Computed values

Crystal; Case; Functional; Remark; Result
P-doped silica glass (PSG, atomic P/Si = 1/8, Si32P4O74 supercell); reaction Si-O + HBr → Si-Br + H-O of one molecule with one Si-O bond, one scissile bond of 1.63 Å selected for a low-lying transition state, with 4 O around the target Si and 2 Si around the leaving O, whose other bond is at 127° to it; r²SCAN+rVV10; "the glass is a bond-switching model; rough, as the saddle's unstable mode wasn't resolved"; zero-point vibrational energy (ZPVE) correction to the saddle-point energy relative to the free molecule and the gas-free glass 0.07 eV
non-crystalline SiCN hydrogenated to 21 at.% H (cell formula Si46N32C26H28); reaction Si-H + H2O → Si-OH + H2 of one molecule with one Si-H bond, one representative 1.46 Å bond, attacked Si coordinated by 1 H and 3 N, leaving H by 1 Si; r²SCAN+rVV10; "the glass is a bond-switching model; this glass's gap and easiest reactions may be those of defects"; "zero-point vibrational energy (ZPVE) correction to the saddle-point energy relative to the free molecule and the gas-free glass -0.03 eV; ZPE correction to the reaction energy (relative to the free gas and the empty glass, by-product removed to the gas phase) -0.15 eV"
hydrogenated a-SiC containing 42 atom % H (Si40C44H60 supercell); reaction Si-Si + HF → Si-F + H-Si of one molecule with one Si-Si bond, one 2.47 Å bond screened for low saddle-point energy, nearest neighbours 3 C plus 1 Si for the attacked Si and 3 C plus 1 Si for the leaving Si, whose remaining bonds lie 101°, 110° and 119° from this one; r²SCAN+rVV10; "the glass is a bond-switching model; other bonds change too"; zero-point vibrational energy (ZPVE) correction to the saddle-point energy relative to the free molecule and the gas-free glass -0.06 eV
amorphous ZrSiO4; reaction Zr-O + H2O → Zr-OH + H-O of one molecule with one Zr-O bond, at one 2.23 Å bond picked as typical, with the attacked Zr bonded to 7 O, and the leaving O to 4 Zr at angles of 97°, 109° and 140° to the bond; r²SCAN+rVV10; "a learned potential made the glass; other bonds change too; rough, as the saddle's unstable mode wasn't resolved; the attacked bond doesn't fully break"; zero-point vibrational energy (ZPVE) correction to the saddle-point energy relative to the free molecule and the gas-free glass 0.06 eV
SiO2 in the amorphous state; reaction Si-O + HF → Si-F + H-O of one molecule with one Si-O bond, one scissile bond of 1.62 Å selected for a low-lying transition state, with 4 O around the target Si and 2 Si around the leaving O, whose other bond is at 128° to it; r²SCAN+rVV10; "a learned potential made the glass; the highest of 2 saddles"; zero-point vibrational energy (ZPVE) correction to the saddle-point energy relative to the free molecule and the gas-free glass -0.01 eV
borophosphosilicate glass with three B and two P to 14 Si (modelled as Si28B6P4O75); reaction B-O + HF → B-F + H-O of one molecule with one B-O bond, at one 1.35 Å bond picked as typical, with the attacked B bonded to 3 O, and the leaving O to 1 B and 1 Si at an angle of 142° to the bond; r²SCAN+rVV10; "the glass is a bond-switching model; the highest of 2 saddles"; zero-point vibrational energy (ZPVE) correction to the saddle-point energy relative to the free molecule and the gas-free glass -0.02 eV
organosilicate glass (SiCOH) with 25% of its bridges as Si-CH2-Si (Si32C16O48H32 model); reaction Si-O + H2O → Si-OH + H-O of one molecule with one Si-O bond, one bond chosen as representative, 1.63 Å long, coordination 2 O + 2 C at the attacked Si and 2 Si at the leaving O, angle at that O 145°; r²SCAN+rVV10; "the glass is a bond-switching model; rough, as the saddle's unstable mode wasn't resolved"; zero-point vibrational energy (ZPVE) correction to the saddle-point energy relative to the free molecule and the gas-free glass 0.07 eV
otherwise hydrogen-terminated 4H-SiC(000-1) surface with steps one bilayer high; reaction SiH3CH3(g) → SiH2CH3* + H* (dissociative adsorption) at two neighbouring atoms of a step's edge (bare Si and bare Si), surface supercell of 2.62 nm²; r²SCAN+rVV10; "a structure isn't fully relaxed; its electronic state is in doubt"; "ZPE correction to the transition state energy, referenced to the separated reactants -0.01 eV; ΔE_ZPE of adsorption, prior to reaction 0.02 eV; zero-point vibrational contribution to the energy of reaction, with the separated reactants as the zero of energy and the product as the final state 0.09 eV"
β-Si3N4(0001) bearing 6.0 NH2 groups and 6.0 NH groups per nm²; reaction N-H* + HfBr4 → N-HfBr3* + HBr (first ligand exchange), surface supercell of 1.50 nm²; r²SCAN+rVV10; -; "ZPE correction to the transition state energy, referenced to the separated reactants 0.00 eV; ZPE correction to the reaction energy, separated reactants → separated products -0.17 eV"
porous OSG low-k dielectric (SiCOH) with Si:CH3 = 3:2 (represented by Si27C18O45H54); reaction Si-O + HCl → Si-Cl + H-O of one molecule with one Si-O bond, attack on Si bonded to 3 O and 1 C, cleaving one 1.64 Å bond to O that bridges 2 Si at 133°, site chosen for low TS energy; r²SCAN+rVV10; "the glass is a bond-switching model; rough, as the saddle's unstable mode wasn't resolved; a higher saddle may lie on the way"; zero-point vibrational energy (ZPVE) correction to the saddle-point energy relative to the free molecule and the gas-free glass 0.11 eV
Hf2Si2O5N2 in the amorphous state; reaction Hf-N + NH3 → Hf-NH2 + H-N of one molecule with one Hf-N bond, for a single site chosen for its low-energy transition state, bond length 2.06 Å, the Hf under attack bound to 3 O and 2 N and the departing N to 4 Hf, Hf–N–Hf angles to the bond 94°, 103° and 136°; r²SCAN+rVV10; "a learned potential made the glass; other bonds change too; the attacked bond doesn't fully break"; "zero-point vibrational energy (ZPVE) correction to the saddle-point energy relative to the free molecule and the gas-free glass -0.03 eV; reaction-energy zero-point correction ΔZPE (free gas and pristine glass as reference) 0.08 eV"
GeO2 in the amorphous state; reaction Ge-O + HF → Ge-F + H-O of one molecule with one Ge-O bond, one scissile bond of 1.73 Å selected for a low-lying transition state, with 4 O around the target Ge and 2 Ge around the leaving O, whose other bond is at 130° to it; r²SCAN+rVV10; "a learned potential made the glass; other bonds change too; rough, as the saddle's unstable mode wasn't resolved; the attacked bond doesn't fully break"; zero-point vibrational energy (ZPVE) correction to the saddle-point energy relative to the free molecule and the gas-free glass 0.02 eV
InGaZnO4 in the amorphous state; reaction Zn-O + H2O → Zn-OH + H-O of one molecule with one Zn-O bond, for a single typical 1.89 Å bond, target Zn 4-fold coordinated by O, leaving O attached to 2 Ga and 1 Zn at 114° and 128° to the bond; r²SCAN+rVV10; "a learned potential made the glass; other bonds change too; the attacked bond doesn't fully break"; "zero-point vibrational energy (ZPVE) correction to the saddle-point energy relative to the free molecule and the gas-free glass 0.08 eV; reaction-energy zero-point correction ΔZPE (free gas and pristine glass as reference) 0.09 eV"
amorphous SiO2 with one OH group per six Si atoms (Si36O75H6 model); reaction Si-O + NH3 → Si-NH2 + H-O of one molecule with one Si-O bond, one scissile bond of 1.63 Å selected for a low-lying transition state, with 4 O around the target Si and 2 Si around the leaving O, whose other bond is at 138° to it; r²SCAN+rVV10; "the glass is a bond-switching model; rough, as the saddle's unstable mode wasn't resolved"; zero-point vibrational energy (ZPVE) correction to the saddle-point energy relative to the free molecule and the gas-free glass 0.04 eV
Y2Si2O7 in the amorphous state; reaction Y-O + H2O → Y-OH + H-O of one molecule with one Y-O bond, for a single typical 2.31 Å bond, target Y 7-fold coordinated by O, leaving O attached to 1 Si and 2 Y at 87° and 127° to the bond; r²SCAN+rVV10; "a learned potential made the glass; other bonds change too; the highest of 2 saddles; the H passes by way of another atom; rough, as the saddle's unstable mode wasn't resolved; the attacked bond doesn't fully break"; zero-point vibrational energy (ZPVE) correction to the saddle-point energy relative to the free molecule and the gas-free glass 0.09 eV
amorphous SiBCN with 8% H (modelled as Si28B24N54C8H10); reaction Si-N + H2 → Si-H + H-N of one molecule with one Si-N bond, at one 1.74 Å bond picked as typical, with the attacked Si bonded to 4 N, and the leaving N to 1 B and 2 Si at angles of 116° and 121° to the bond; r²SCAN+rVV10; "the glass is a bond-switching model; other bonds change too; this glass's gap and easiest reactions may be those of defects; the attacked bond doesn't fully break"; "zero-point vibrational energy (ZPVE) correction to the saddle-point energy relative to the free molecule and the gas-free glass 0.14 eV; reaction-energy zero-point correction ΔZPE (free gas and pristine glass as reference) 0.28 eV"
LaAlO3 in the amorphous state; reaction La-O + NH3 → La-NH2 + H-O of one molecule with one La-O bond, for cleavage of one typical La–O bond of length 2.59 Å, La center bound to 7 O, departing O bound to 1 Al and 3 La, angles at O of 92°, 99° and 102° to the bond; r²SCAN+rVV10; "a learned potential made the glass; other bonds change too; a higher saddle may lie on the way"; zero-point vibrational energy (ZPVE) correction to the saddle-point energy relative to the free molecule and the gas-free glass 0.02 eV
bare tetragonal SrTiO3(001), SrO-ended; etch step PF3(g) → F (on 3 Sr and 1 Ti) + PF2 (on 1 O and 2 Sr) (PF3 breaking its P-F bond), 1.21 nm² cell; r²SCAN+rVV10; "the saddle covers only a later part of the step; the saddle may be that of another motion"; ZPE correction to the transition-state energy (vs. separated reactants) 0.02 eV
Na2Si2O5 in the amorphous state; reaction Si-O + H2O → Si-OH + H-O of one molecule with one Si-O bond, Si–O scission at a site chosen as representative, 1.58 Å bond, target Si bound to 4 O, leaving-group O shared by 1 Si and 3 Na at 92°, 108° and 132° to the cleaved bond; r²SCAN+rVV10; "a learned potential made the glass; other bonds change too; the attacked bond doesn't fully break"; "zero-point vibrational energy (ZPVE) correction to the saddle-point energy relative to the free molecule and the gas-free glass 0.00 eV; reaction-energy zero-point correction ΔZPE (free gas and pristine glass as reference) 0.15 eV"
amorphous Al2O3; reaction Al-O + CH3OH → Al-OCH3 + H-O of one molecule with one Al-O bond, at one 2.08 Å bond picked for a low transition state, with the attacked Al bonded to 5 O, and the leaving O to 3 Al at angles of 88° and 125° to the bond; r²SCAN+rVV10; "a learned potential made the glass; other bonds change too; rough, as the saddle's unstable mode wasn't resolved; the attacked bond doesn't fully break; a higher saddle may lie on the way"; zero-point vibrational energy (ZPVE) correction to the saddle-point energy relative to the free molecule and the gas-free glass 0.06 eV
hydrogenated amorphous silicon carbonitride (SiCN:H) with 39% H (modelled as Si36N22C28H54); reaction Si-CH3 + HF → Si-F + CH4 of one molecule with one Si-CH3 bond, at one 1.87 Å bond picked for a low transition state, with the attacked Si bonded to 2 N and 2 C, and the leaving C to 3 H and 1 Si at angles of 110°, 111° and 113° to the bond; r²SCAN+rVV10; "the glass is a bond-switching model; other bonds change too"; zero-point vibrational energy (ZPVE) correction to the saddle-point energy relative to the free molecule and the gas-free glass 0.01 eV
ZrO2 in the amorphous state; reaction Zr-O + H2O → Zr-OH + H-O of one molecule with one Zr-O bond, single typical site: bond length 2.05 Å, Zr under attack with 7 O neighbors, departing O with 3 Zr neighbors and angles to the bond of 98° and 140°; r²SCAN+rVV10; "a learned potential made the glass; other bonds change too; the attacked bond doesn't fully break"; "zero-point vibrational energy (ZPVE) correction to the saddle-point energy relative to the free molecule and the gas-free glass 0.05 eV; reaction-energy zero-point correction ΔZPE (free gas and pristine glass as reference) 0.15 eV"
TiO2 in the amorphous state; reaction Ti-O + H2O → Ti-OH + H-O of one molecule with one Ti-O bond, single typical site: bond length 2.02 Å, Ti under attack with 6 O neighbors, departing O with 3 Ti neighbors and angles to the bond of 101° and 138°; r²SCAN+rVV10; "a learned potential made the glass; other bonds change too; rough, as the saddle's unstable mode wasn't resolved; the attacked bond doesn't fully break; a higher saddle may lie on the way"; zero-point vibrational energy (ZPVE) correction to the saddle-point energy relative to the free molecule and the gas-free glass 0.07 eV
Si2N2O in the amorphous state; reaction Si-O + HBr → Si-Br + H-O of one molecule with one Si-O bond, attack at Si bearing 3 O and 1 N, leaving O 2-fold coordinated by Si with a 120° bond angle, one 1.63 Å bond chosen for low TS and product energies; r²SCAN+rVV10; "a learned potential made the glass; rough, as the saddle's unstable mode wasn't resolved; the attacked bond doesn't fully break"; zero-point vibrational energy (ZPVE) correction to the saddle-point energy relative to the free molecule and the gas-free glass 0.05 eV
amorphous SiOₓ with x = 1.5 (modelled as Si44O66); reaction Si-Si + H2O → Si-OH + H-Si of one molecule with one Si-Si bond, at one 2.33 Å bond picked as typical, with the attacked Si bonded to 3 O and 1 Si, and the leaving Si to 1 O and 3 Si at angles of 104°, 108° and 114° to the bond; r²SCAN+rVV10; "the glass is a bond-switching model; other bonds change too; the highest of 2 saddles"; zero-point vibrational energy (ZPVE) correction to the saddle-point energy relative to the free molecule and the gas-free glass -0.04 eV
HfAl2O5 in the amorphous state; reaction Al-O + H2O → Al-OH + H-O of one molecule with one Al-O bond, at one typical 1.75 Å bond of the attacked AlO4 unit, leaving O shared by 1 Al and 2 Hf, its other bonds at 96° and 126° to this one; r²SCAN+rVV10; "a learned potential made the glass; other bonds change too; the attacked bond doesn't fully break; includes a lasting rearrangement of the glass"; "zero-point vibrational energy (ZPVE) correction to the saddle-point energy relative to the free molecule and the gas-free glass -0.01 eV; reaction-energy zero-point correction ΔZPE (free gas and pristine glass as reference) 0.10 eV"
F/TiN(111) (1 ML, adsorbed at the next-layer N sites); reaction F* + HfCl4 → Cl* + HfFCl3, supercell area of 0.93 nm²; r²SCAN+rVV10; -; ZPE correction to the transition-state energy, relative to the separated reactants 0.02 eV
Si40O70 model of amorphous SiOₓ with x = 1.75; reaction Si-Si + H2O → Si-OH + H-Si of one molecule with one Si-Si bond, at one 2.35 Å bond picked for a low product and as typical, with the attacked Si bonded to 3 O and 1 Si, and the leaving Si to 3 O and 1 Si at angles of 102°, 103° and 132° to the bond; r²SCAN+rVV10; "the glass is a bond-switching model; other bonds change too"; zero-point vibrational energy (ZPVE) correction to the saddle-point energy relative to the free molecule and the gas-free glass -0.02 eV
MgSiO3 in the amorphous state; reaction Mg-O + HF → Mg-F + H-O of one molecule with one Mg-O bond, at one 2.02 Å bond picked for a low product, with the attacked Mg bonded to 5 O, and the leaving O to 1 Si and 2 Mg at angles of 91° and 137° to the bond; r²SCAN+rVV10; "a learned potential made the glass; other bonds change too; rough, as the saddle's unstable mode wasn't resolved; a higher saddle may lie on the way; counted from a lower form of the glass"; zero-point vibrational energy (ZPVE) correction to the saddle-point energy relative to the free molecule and the gas-free glass 0.05 eV
Si52N56H16 model of Si-rich a-SiN:H with 13% hydrogen content; reaction Si-N + H2 → Si-H + H-N of one molecule with one Si-N bond, single typical site: bond length 1.75 Å, Si under attack with 4 N neighbors, departing N with 3 Si neighbors and angles to the bond of 125° and 127°; r²SCAN+rVV10; "the glass is a bond-switching model; other bonds change too; the highest of 2 saddles; a higher saddle may lie on the way"; zero-point vibrational energy (ZPVE) correction to the saddle-point energy relative to the free molecule and the gas-free glass 0.11 eV
unpassivated, adsorbate-free Si(001) surface, 2×1; "reaction AsH3(g) → AsH2* + H* (dissociative adsorption; AsH2 goes to the Si atom and H to the Sb atom) at the two atoms of one dimer (bare Si and bare Sb), surface supercell of 2.36 nm²"; r²SCAN+rVV10; -; "ZPE correction to the transition state energy, referenced to the separated reactants -0.05 eV; zero-point vibrational contribution to the energy of reaction, with the separated reactants as the zero of energy and the product as the final state 0.02 eV"
Al2SiO5 in the amorphous state; reaction Al-O + H2O → Al-OH + H-O of one molecule with one Al-O bond, for cleavage of one 1.92 Å bond selected for a low transition-state energy, where the attacked Al has 5 O neighbors and the departing O has 3 Al neighbors, with angles of 124° and 127° to the bond at that O; r²SCAN+rVV10; "a learned potential made the glass; rough, as the saddle's unstable mode wasn't resolved; a higher saddle may lie on the way"; zero-point vibrational energy (ZPVE) correction to the saddle-point energy relative to the free molecule and the gas-free glass 0.02 eV